{"compound": "isolated slab with 2 metal-atom layers built from bulk P21/c ZrO₂ in the (111) orientation", "system": "unpassivated", "method": "r2SCAN+rVV10", "remark": "not checked against measurements", "surface stress component parallel to the 7.33 Å lattice vector (positive = tensile) [N/m]": 4.26, "surface stress component perpendicular to the 7.33 Å axis (positive in tension) [N/m]": 2.57, "absolute off-diagonal component of the surface stress tensor, with one axis along the 7.33 Å cell edge [N/m]": 1.13}